DFT results

According to r2SCAN ΔSCF on HSE06 geometries, a Hf atom (bonded to 1 H at 1.93 Å and 6 O at 1.96 to 2.42 Å; bonded to the added H; 1.4 Å into the amorphous HfO2 from the interface) at interstitial H (charge -1; 3.0 Å into the amorphous HfO2 from the interface) in a stack of a-HfO2-coated a-SiO2 (remark: atoms' shifts narrowly missed their lab check; one small model of the interface; the frozen core made Hf's shifts 21% too large in test molecules) has a ΔEB(Hf 4f) referenced to the average line position inside the a-HfO2 layer without the defect of -0.35 eV.
At the r2SCAN ΔSCF level, Pb at the Hf position in monoclinic hafnium oxide in P21/c (charge -2, atom: Hf with 7 O at 1.95 to 2.26 Å, 4.0 Å from the defect) (remark: such values missed their lab check, which had only other elements; the frozen core may make Hf's shifts 10 to 20% too large) shows a Hf 4f XPS chemical shift relative to the defect-free host of -0.62 eV, an initial-state Hf 4f binding-energy shift with respect to the pristine crystal of -0.55 eV and a final-state contribution to the Hf 4f core-level shift relative to the perfect crystal of -0.07 eV.
According to r2SCAN ΔSCF, a Hf atom (bonded to 5 O at 2.06 to 2.28 Å, 1 F at 2.10 Å and 1 N at 2.45 Å; bonded to the added F; 2.6 Å into the monoclinic HfO2(010) from the electrode's outer plane) at F on O's site (2.1 Å into the monoclinic HfO2(010) from the electrode's outer plane) in a stack of TiN(001)/monoclinic HfO2(010)/TiN(001) capacitor (remark: atoms' shifts narrowly missed their lab check; one small model of the interface; the stack has a lower, rebuilt form; includes a wider rearrangement of the stack; atoms move off their sites; without the defect, a final state screened by an electron from the metal, up to 1 eV under the poorly screened one; a final state screened by an electron from the metal, up to 1 eV under the poorly screened one; the frozen core made Hf's shifts 21% too large in test molecules) has a Hf 4f BE shift vs. the same atom without the defect of 0.41 eV.
At the r2SCAN ΔSCF on HSE06 geometries level, a Hf atom (bonded to 6 O at 1.99 to 2.71 Å; 3.6 Å from the defect's centre; 0.7 Å into the amorphous HfO2 from the interface) at an O vacancy (charge +2; 4.1 Å into the amorphous HfO2 from the interface) in a stack of a-HfO2-coated a-Al2O3 (remark: atoms' shifts narrowly missed their lab check; one small model of the interface; the frozen core made Hf's shifts 21% too large in test molecules) shows a ΔEB(Hf 4f) referenced to the average line position inside the a-HfO2 layer without the defect of 0.92 eV.
At the r2SCAN ΔSCF level, interstitial H next to interstitial O in HfZrO4 in Pc (polar orthorhombic phase, Hf and Zr in alternate (001) planes, charge -3, atom: Hf with 8 O at 2.07 to 2.35 Å, 2.1 Å from the defect) (remark: such values missed their lab check, which had only other elements; the frozen core may make Hf's shifts 10 to 20% too large) shows a Hf 4f XPS chemical shift relative to the defect-free host of -0.74 eV, an initial-state Hf 4f binding-energy shift with respect to the pristine crystal of -0.69 eV and a final-state contribution to the Hf 4f core-level shift relative to the perfect crystal of -0.05 eV.